Compound; System; Theory; Remark; N 1s core ionization energy (relative to the vacuum level of the surface with no adsorbate, calibrated using one experimental peak) [eV]; N 1s CLS relative to the substrate component [eV]
a-Si3N4 surface at coverages of 4.3 nm⁻² for NH2 and 4.3 nm⁻² for NH; "surface N atom (bonded to 2 H, and to C of the adsorbate; 0.9 Å above the adsorbate-free surface's top heavy atom) beside reacted CO2 (turned into CH2NO2 (with NH2 from the slab, on Si)), adsorption density 0.86 nm⁻²"; HSE06 ΔSCF on r2SCAN+rVV10 geometries; "its lab check passed, but had no case like this; one small patch, and a learned potential made the glass; the surface is metastable, as it has a lower form; other products may be lower"; 405.00; 3.93